At the r2SCAN + spin-orbit coupling level, NbWMn4 (P-3m1) shows a m_orb(Nb) for M ∥ [−0.40 −0.81 1] of -0.004 μB, a m_orb(W) for M ∥ [−0.40 −0.81 1] of -0.026 μB, a m_orb(Nb) for M ∥ [0.50 1 0.24] of 0.004 μB and a m_orb(W) for M ∥ [0.50 1 0.24] of -0.012 μB. At the r2SCAN + spin-orbit coupling level, CaMn2O4 (calcium manganese oxide) (P-1) shows a m_orb(Mn) for M ∥ [1 0.47 −0.39] of -0.019 μB and a m_orb(Mn) for M ∥ [1 −0.66 0.82] of -0.002 μB. At the r2SCAN + spin-orbit coupling level, Hf2Co2Pt intermetallic (P4/mbm) shows a Hf orbital magnetic moment (spin quantization axis along c) of -0.011 μB. At the r2SCAN + spin-orbit coupling level, Zr2FeIr9 (P4/mmm) shows a Zr orbital magnetic moment (spin quantization axis along c) of 0.006 μB, a Fe orbital magnetic moment (spin quantization axis along c) of 0.081 μB, a Zr orbital magnetic moment (spin quantization axis along [110]) of 0.003 μB and a Fe orbital magnetic moment (spin quantization axis along [110]) of 0.074 μB. According to r2SCAN + spin-orbit coupling, Zr2Co2Pt intermetallic (P4/mbm) has a Zr orbital magnetic moment (spin quantization axis along c) of -0.014 μB and an orbital moment per Zr atom (M ∥ a) of -0.005 μB. At the r2SCAN + spin-orbit coupling level, Fe2Co3Ni (Cmmm) shows a Fe orbital magnetic moment (spin quantization axis along c) of 0.050 μB and a Fe orbital moment for magnetization along the b axis of 0.050 μB. According to r2SCAN + spin-orbit coupling, Mg4MnB10 (magnesium manganese boride) (P6/mmm) has a Mn orbital magnetic moment (spin quantization axis along c) of 0.003 μB and an orbital moment per Mn atom (M ∥ a) of -0.002 μB. According to r2SCAN + spin-orbit coupling, La2Ni3RuAs4 (lanthanum nickel ruthenium arsenide) (P-4m2) has a Ru orbital magnetic moment (spin quantization axis along c) of 0.010 μB and an orbital moment per Ru atom (M ∥ a) of 0.004 μB.